Simulation summary

Compound  Space group  Functional  Result
Sr2MnIr4Ge3  P-4m2  r²SCAN  computed SOC-corrected band gap 0.00 eV
SrRuAl11  C2/m  r²SCAN  C_abs/V of a small sphere in water (400–700 nm) 9.4 μm²/μm³; C_abs/V of a small sphere in water (700–1350 nm) 2.8 μm²/μm³
TiAu3  Pmmn  r²SCAN  shear modulus G 52.5 GPa; elastic modulus 142 GPa; Poisson ratio (ν) 0.35; mass per unit volume 15.7 g/cm³; bulk modulus 160 GPa; elastic anisotropy index Aᵁ 0.33
Zr2TiNiPd3As4  Pm  r²SCAN  average Bader volume of Zr 13.7 Å³; average Bader volume of Ti 10.8 Å³; average Bader volume of Ni 13.0 Å³; average Bader volume of Pd 17.9 Å³; average Bader volume of As 20.8 Å³
Fe2Co  Cmcm  r²SCAN  magnetic moment 2.5 μ_B/atom
NaLi2US4  I-4m2  r²SCAN  electric field gradient Vzz at Na 0.42 ×10²¹ V/m²; EFG asymmetry (Na) 0.00; Na NQCC (absolute value) 1.05 MHz; highest zero-field quadrupole resonance frequency of the Na nuclei 0.526 MHz
YNiRu2B  P4/mmm  r²SCAN  E_f -0.4 eV/atom
In4AtBr3  Cmmm  r²SCAN+rVV10  average volume per atom 37 Å^3/atom
Na4SiSe4  Pnma  r²SCAN+rVV10  incompressibility 22 GPa
ScGaBr4  C2/m  r²SCAN+rVV10  hull distance 88 meV/atom; crystal binding energy relative to isolated atoms 3.62 eV/atom; mass per unit volume 3.95 g/cm³
half-Heusler HfRhBi  -  r²SCAN shifted to the HSE06 gap+SOC  coefficient of direct absorption for 589 nm light 16 per μm; theoretical maximum power conversion efficiency of a 0.5 μm thick solar cell from direct absorption 23.8 %
AmTe2O5Br  I4/mmm  r²SCAN+rVV10  mean Bader effective charge QB of Am 2.18 e; mean Bader effective charge QB of Te 2.36 e; mean Bader effective charge QB of Br -0.66 e; mean Bader effective charge QB of O -1.25 e